Computed values

DFT-r2SCAN gives Sc₃IrAg₂ (P3̄m1) a shear modulus of 37 GPa and a Young's modulus (Y) of 100 GPa. r2SCAN+rVV10 predicts that GaZr₄Se₈ (R3̄m) has a shear modulus of 27 GPa and a Young's modulus (Y) of 62 GPa. r2SCAN+U gives Fe11TiO16 (Pnnm) a shear modulus of 65 GPa and a Young's modulus (Y) of 174 GPa. r2SCAN+rVV10 gives GeSeS (I2₁2₁2₁) a shear modulus of 16 GPa and a Young's modulus (Y) of 39 GPa. r2SCAN+U gives GdCrTeO₆ (P3̄1c) a shear modulus of 75 GPa and a Young's modulus (Y) of 193 GPa. DFT-r2SCAN gives Gd₅Ru₂O₁₂ (C2/m) a shear modulus of 69 GPa and a Young's modulus (Y) of 182 GPa. r2SCAN+U predicts that thortveitite-type chromium(II) diphosphate has a shear modulus of 46 GPa and a Young's modulus (Y) of 119 GPa. DFT-r2SCAN gives InNb2O6 (C2/m) a shear modulus of 51 GPa and a Young's modulus (Y) of 128 GPa.